DFT results

r2SCAN+U run on Sr2MnTiO6 [Fm-3m], (111) surface, ending in half a plane of Mn over SrO3, from the bulk band edges finished: ionization potential = 4.5 eV
HSE06 run on Rb4CdBr6 [No. 167], (01-12) facet, top layer Br, then 2 Rb, from the bulk band edges finished: ionization potential = 7.3 eV
r²SCAN run on normal spinel Mg2TiO4 [Fd-3m], (110) surface, ending in half a plane of MgO2 over MgTiO2, from the bulk band edges finished: ionization potential = 7.3 eV
r2SCAN+rVV10 run on ordered Mg0.5Cd0.25Zn0.25Se [No. 121], (102) facet, top layer Mg2CdZnSe4, then Mg2CdZnSe4, from the bulk band edges finished: ionization potential = 6.3 eV
r2SCAN+rVV10 run on C26H24MnN6O2S2 [No. 2], (001) facet, top layer half a plane of Mn, then H, CN, N, C, C2H and HN, from the bulk band edges finished: ionization potential = 5.2 eV
r²SCAN run on YAlO3 [No. 62], (110) facet, top layer O, then half a plane of O and Y, from the bulk band edges finished: ionization potential = 7.0 eV
r²SCAN run on Na2Al2Si3O10·2H2O [Fdd2], (010) surface, ending in H over AlO, from the bulk band edges finished: ionization potential = 7.7 eV
r2SCAN+U run on Y2CuFeO6 [P21/c], (010) surface, ending in 2 O over Y, from the bulk band edges finished: ionization potential = 6.0 eV
r²SCAN run on Y2WO6 [No. 19], (011) facet, top layer half a plane of O, then half a plane of O and WO, from the bulk band edges finished: ionization potential = 7.7 eV
r2SCAN+U run on K3FeO3 [C2/m], (001) surface, ending in half a plane of K over K, from the bulk band edges (remark: The ionisation energy lies outside the usual range, so it may be wrong) finished: ionization potential = 1.7 eV
HSE06 run on Ni5O6 [C2/m], (131) surface, ending in O over Ni5O4, from the bulk band edges finished: ionization potential = 6.2 eV
r2SCAN+rVV10 run on BaTe3 [P-421m], (201) surface, ending in half a plane of Ba over 3 Te, from the bulk band edges finished: ionization potential = 4.7 eV